Simulation summary

At the DFT-r2SCAN level, Ni1 Pd1 Pt1 Zn1 (space group I-4m2, no. 119) shows an absorption of a small sphere in water (400 to 700 nm) of 14 μm²/μm³ and an absorption of a small sphere in water (700 to 1350 nm) of 4.9 μm²/μm³. According to r2SCAN with spin–orbit coupling, C20H12ClO2PS (space group P-1) has a valence spin splitting of 0.00 meV, a valence spin splitting coefficient α of 0.00 eV Å, a conduction spin splitting of 0.00 meV and a conduction spin splitting coefficient α of 0.00 eV Å. At the r2SCAN+rVV10 level, O4 S1 Sn1 (space group Pnma, no. 62) shows an elastic constant (C44) of 16.1 GPa, an elastic constant (C55) of 14.4 GPa and an elastic constant (C66) of 16.3 GPa. According to DFT-r2SCAN, NbBO4 (space group I-4) has a formation energy of -2.64 eV/atom. At the r2SCAN+rVV10 level, As1 O4 P1 (space group P2_1/m, no. 11) shows a formation energy of -1.89 eV/atom. According to r2SCAN+rVV10, K3 La1 Sc2 Te6 (space group C2/m, no. 12) has a volume of 34.2 Å³/atom. According to DFT-r2SCAN, SrAuF6 (space group P-1) has an electrons per atom (filled shells, Au 5d) of 8.3, a band centre from the valence band top (filled shells, Au 5d) of -4.76 eV, an electrons per atom (filled shells, F 2p) of 5.6 and a band centre from the valence band top (filled shells, F 2p) of -3.26 eV. At the DFT-r2SCAN level, Ba6 F26 Zn7 (space group C2/m, no. 12) shows an electrons per atom (filled shells, Ba 5p) of 6.0, a band centre from the valence band top (filled shells, Ba 5p) of -9.65 eV, an electrons per atom (filled shells, Zn 3d) of 10, a band centre from the valence band top (filled shells, Zn 3d) of -3.11 eV, an electrons per atom (filled shells, F 2p) of 5.8 and a band centre from the valence band top (filled shells, F 2p) of -2.56 eV. According to DFT-r2SCAN, LaHfGe3 (space group P63/mmc) has a reflectance (450 nm) of 51 %, a reflectance (550 nm) of 51 %, a reflectance (633 nm) of 52 % and a reflectance (650 nm) of 50 %. At the DFT-r2SCAN level, Au5 Sn7 (space group C2/m, no. 12) shows a volume of 24.3 Å³/atom. According to DFT-r2SCAN, F6 Gd1 Na2 (space group P321, no. 150) has a formation energy of -3.23 eV/atom. According to r2SCAN+rVV10, Pt3CrTe8 (space group C2/m) has a bulk modulus of 47 GPa.